First-principles data

crystal & system & theory & remark & result \\
\hline
antiparallel heterostructure with CdI2-type ZnBr2 as the upper layer and ZrSe2 as the lower layer, AbC BaC stacked & sites lettered from the bottom, anions in capitals, strained to a common lattice & LDA & not checked against measurements; rough, as the gap is nearly or fully closed & relative energy ΔE (reference: AbC AcB stacking) 16.12 meV per unit cell; distance from the top atomic plane of the lower layer to the bottom atomic plane of the upper layer 3.097 angstrom; electrostatic potential offset between vacuum plateaus (top minus bottom) 75.5 mV; frequency of the shearing vibration between rigid layers 11.5 1/cm; interlayer breathing frequency ωLB in the rigid-layer model 30.2 1/cm \\
stack of two oppositely oriented CdBr2 monolayers halfway between the AbC AcB and AbC BaC arrangements & sites lettered from the bottom, anions in capitals & rev-vdW-DF2 & not checked against measurements; sensitive to the choice of valence shells & relative energy ΔE (reference: AbC AcB stacking) 13.50 meV per unit cell; distance from the top atomic plane of the lower layer to the bottom atomic plane of the upper layer 3.265 angstrom \\
a bilayer of HfSSe (S-Hf-Se from the bottom) on HfSe2 midway between AbC AcB and AbC BaC stacking & sites lettered from the bottom, anions in capitals, strained to a common lattice & rev-vdW-DF2 & not checked against measurements; sensitive to the choice of valence shells & relative energy ΔE (reference: AbC AcB stacking) 11.59 meV per unit cell; distance from the top atomic plane of the lower layer to the bottom atomic plane of the upper layer 3.156 angstrom \\